Calculated properties

compound; symmetry; case; method; density of states within about 0.4 eV of the Fermi level [states/eV per atom]
monoclinic ZrTaSn₂Se₈; P2/m, No. 10; neutral Se vacancy (V_Se) (next to 2 Sn and 1 Ta), 36-atom cell; r²SCAN+D3(BJ); 0.168
rhombohedral Sc₈As₃Te₃Se; R3̄m, No. 166; neutral Se-on-As antisite (Se_As), 30-atom cell; r²SCAN+D3(BJ)+SOC; 0.542